Computed values

1. monoclinic ZrSnGe2Si4O16 (space group Cm, #8): MS2 (remark: doubtful: it includes the strain energy of another functional's geometry) energy of mixing ΔE_mix (reference states: SnGeSi2O8 and ZrGeSi2O8, both in space group Pm) 4.369 meV atom⁻¹
2. cubic Pb2SiGeO6 (space group Fm-3m, #225): DFT-HSE06 m_h* (harmonic average over directions) 0.491 mₑ, energy of mixing ΔE_mix (reference states: PbSiO3 and PbGeO3, both in space group Pm-3m) -6.912 meV atom⁻¹
3. In3AlP2Sb2 (space group Amm2): DFT-PBEsol Hill shear modulus 26.14 GPa, Young's modulus (Voigt–Reuss–Hill average) 67.78 GPa, ν_H 0.297, empirically estimated Vickers hardness 3.946 GPa
4. CsAcS2 (space group R-3m), (11-20) surface, 8.9 Å film: DFT-r2SCAN calculated direct band gap 2.877 eV
5. tetragonal LaNiSiN (space group P4/nmm, #129), (1 0 0)-oriented surface, 9.5 Å film: optB86b-vdW WF 3.29 eV
6. Ag4SiGeTe6 (space group Cm): DFT-HSE06 Si–neighbour distance averaged over the 4 closest atoms 2.539 Å, Ge–neighbour distance averaged over the 4 closest atoms 2.618 Å
7. trigonal Ba5Ta4O15 (space group P-3m1, #164), Cs replacing Ba (CsBa) (site 1 of 3), 1 in 5: DFT-HSE06 (remark: doubtful: the k-mesh, or the interpolation on it, may be too coarse) calculated largest E_g near the Fermi energy 4.199 eV [experiment: Ba5Ta4O15 (P-3m1): band gap = 4.06 eV (undoped)]
8. monoclinic Mg2ZrO4 (space group C2/m, #12): DFT-r2SCAN ΔH_f -3.21 eV atom⁻¹
9. hexagonal Ta2WMoSe8 (space group P-6m2, #187), Sb replacing Se (SbSe) (site 2 of 4), 1 in 32: DFT-r2SCAN mean density of states in a window of roughly ±0.4 eV centred on E_F 0.444 states/eV per atom
10. Hf3ZrC4 (space group P4/mmm), Sc substituting for Hf (site 1 of 2), 1 in 12: DFT-r2SCAN lattice parameter a 3.295 Å, c lattice constant 9.320 Å, mean dopant–neighbour distance over the 6 closest atoms 2.345 Å, relative change in volume per atom 0.050 %
11. tetragonal Ag2CdGeTe4 (space group I-4, #82), neutral Ge-on-Cd antisite defect (GeCd), 32-atom cell: DFT-HSE06 calculated energy gap between occupied and unoccupied states 0.533 eV
12. Mn2AgAl3 (space group P4/mmm), (110) surface, 7.8 Å film: DFT-r2SCAN (remark: doubtful) mean density of states in a window of roughly ±0.2 eV centred on E_F 0.482 states/eV per atom